DFT results

PBEsol ΔSCF on r2SCAN+rVV10 geometries predicts that an O atom (bonded to C and Si; one of 3 alike) of intact adsorbed Si(OEt)4 on dried amorphous SiO2, with strained, exposed Si and 1.4 free OH per nm² (coverage 0.69 per nm²) (remark: not checked against measurements; one small patch, and a learned potential made the glass; the surface is metastable, as it has a lower form; at best metastable, as a reacted form is lower) has a ΔBE(O 1s) vs. O bonded to C and Si in TEOS(g) of 1.11 eV.
ωB97M(2) with measured sublimation enthalpies predicts that the reaction 3 WOF4(g) + 1/2 chd(g) → W(s) + 2 WF6(g) + 3 CO(g) + 2 H2(g) (chd: 1,3-cyclohexadiene) (remark: the same calculation in ωB97M-V missed its lab check) has a reaction enthalpy at 298 K of 4.72 eV.
r2SCAN on HSE06 geometries predicts that the titanium-oxygen pair (Ti_Hf–O_i) in o-HfO2 (Pca21, #29) (charge -1, spin 1/2, about C1 symmetry, nucleus: O with 2 Hf at 2.02 to 2.10 Å and 1 Ti at 2.14 Å, 4.0 Å from the atom with the most spin) (remark: this charge is never the stable one; the electron may be partly the host's own; in a test radical the isotropic part was over 25% off the all-electron value) has an isotropic ¹⁷O hyperfine constant A_iso of -8.14 MHz and a uniaxial hyperfine constant b of the oxygen-17 nucleus (A∥ = a + 2b) of -7.30 MHz.
r2SCAN-D4//ωB97X-D3(BJ) gives the gas-phase oxidative addition NbCp(CO)3 + CH4 → NbH(CH3)Cp(CO)3 (remark: the same calculation in ωB97M-V missed its lab check on transition metals' reaction enthalpies) an enthalpy change of the reaction at 298 K of 11.0 kJ/mol.
ωB97M-V/SMD//B3LYP-D4 predicts that the second transition state in the aqueous cleavage of the Si-F bond of Si(SiH3)3-F (a cluster model of silicon after a halogen's etch) by water (4 further explicit waters, in pure water, associative path; at this point: H transfer) has a WBI of the Si–F bond to the leaving group of 0.35, an IAO-derived charge of the silicon center of 0.73 e and an IAO charge on the leaving F of -0.65 e.
PBE0-D3(BJ)//ωB97X-D3(BJ) predicts that the gas-phase dissociative ionization e⁻ + Co(vtms)(CO)2(NO) → Co(vtms)(CO)(NO) + CO⁺ + 2 e⁻ (vtms: vinyltrimethylsilane) (remark: not checked against measurements) has a thermodynamic threshold (T = 0 K) of 14.99 eV.
rev-vdW-DF2 gives the reaction Si2H6* + Cl* → SiH3SiH2* + HCl* on Ni-terminated δ-Ni2Si(100) (axes b < a < c) precovered with 5.7 Cl per nm² (1.05 nm² cell) a Si–H distance in the transition state, breaking bond of 2.05 Å, a length of the forming H-Cl bond in the transition state of 1.56 Å, a TS imaginary mode frequency with a frozen slab (absolute value) of 415 cm^-1, a net adsorbate charge at the transition state from Bader analysis of 0.02 e and a ΔZPE‡ (forward) of -0.10 eV.
r2SCAN gives palladium at the aluminum position in InAlP2 (P-4m2, #115) (remark: this charge state isn't settled) a Bader charge of the Pd atom in charge state +1 of 0.04 e, a Bader charge of the Pd atom in charge state 0 of 0.03 e and a Bader charge of the Pd atom in charge state -1 of -0.03 e.